Simulation summary

Compound; System; Method; Remark; Minimum Cl–F bond length [Å]; d_max(Cl–F) [Å]; d(Cl–O_surf) [Å]; Vertical position with respect to the top non-H surface atom prior to adsorption [Å]
α-cristobalite SiO2(101) with 4.9 single silanols per nm²; "Cl atom (in ClF2; bonded to 2 F, and to O of the surface) of reacted ClF3 (split into ClF2HO (with OH from the slab, with no bond to the surface) and F (on Si)), coverage 0.61 per nm²"; r2SCAN+rVV10; other products may be lower; 1.64; 1.77; 1.73; 2.3